Simulation summary

1. BiSbSnTe$_{4}$, 2D sheet, two monolayers stacked with a 180° twist, tellurium above bismuth: LDA (remark: doubtful) ionization potential (IP) 5.06 eV
2. GaInTe$_{2}$, 2D sheet, two monolayers stacked with a 180° twist, tellurium above indium: PBEsol+D3 (remark: doubtful) ionization potential (IP) 5.01 eV
3. SSeSn, 2D sheet, two monolayers stacked with a 180° twist, selenium above tin: PBEsol+D3(BJ)+SOC (remark: doubtful) ionization potential (IP) 6.19 eV
4. GaInSe$_{2}$, 2D sheet, two monolayers stacked with a 180° twist, selenium above indium: LDA (remark: doubtful) ionization potential (IP) 5.99 eV
5. CGe, 2D sheet: HSE06 ionization potential (IP) 5.26 eV
6. SbScSe$_{2}$Te, 2D sheet, two monolayers stacked with a 180° twist, tellurium above selenium: HSE03 (remark: doubtful: the smearing may have much effect on the result) ionization potential (IP) 3.97 eV
7. BrNZr, 2D sheet, parallel bilayer, Br-on-Zr stacking: PBE+D3(BJ) ionization potential (IP) 6.18 eV
8. GaInS$_{2}$, 2D sheet, two monolayers stacked with a 180° twist, sulfur above indium: PBE+D3(BJ) (remark: doubtful) ionization potential (IP) 6.34 eV
9. GaInSSe, 2D sheet, two monolayers stacked with a 180° twist, selenium above gallium: HSE06@PBE (remark: doubtful) ionization potential (IP) 6.39 eV
10. Bi$_{2}$SSe$_{2}$, 2D sheet: r²SCAN+rVV10 ionization potential (IP) 6.25 eV
11. InS, 2D sheet, double layer, interlayer rotation 180°, S–S eclipsed across the interface: r²SCAN+rVV10 ionization potential (IP) 6.48 eV
12. S$_{2}$Zr, 2D sheet, bilayer, parallel stacking, S above subsurface S: LDA+SOC ionization potential (IP) 6.47 eV
13. BiSSbTe$_{2}$, 2D sheet: PBE+D3(BJ) (remark: doubtful) ionization potential (IP) 5.11 eV
14. MoTe2, sheet, two layers, turned 180°, Te over Te: LDA ionization potential (IP) 5.10 eV
15. CdI$_{2}$, 2D sheet, double layer, interlayer rotation 180°, I–I eclipsed across the interface: r2SCAN ionization potential (IP) 6.58 eV
16. MoSe$_{2}$, 2D sheet: HSE06@PBE ionization potential (IP) 5.38 eV
17. BSb, sheet: SCAN ionization potential (IP) 4.65 eV
18. BiSbTe$_{3}$, 2D sheet, parallel bilayer, Te-on-Sb stacking: PBEsol+D3(BJ) (remark: doubtful) ionization potential (IP) 4.82 eV
19. PtSe$_{2}$, 2D sheet, 180°-twisted bilayer with Se directly above non-interfacial Se: PBE+D3(BJ) (remark: doubtful) ionization potential (IP) 4.93 eV
20. Sb$_{2}$SnTe$_{4}$, 2D sheet, bilayer, parallel stacking, Te above subsurface Te: HSE06@PBE ionization potential (IP) 4.72 eV
21. Si3H, sheet: rev-vdW-DF2 ionization potential (IP) 4.82 eV
22. PbCl2, sheet: LDA ionization potential (IP) 7.22 eV
23. Al$_{2}$SeTe, 2D sheet, two monolayers stacked with a 180° twist, selenium above tellurium: LDA (remark: doubtful) ionization potential (IP) 5.07 eV
24. GaSe, 2D sheet, two stacked monolayers, same orientation, selenium over hollow sites: r2SCAN ionization potential (IP) 5.72 eV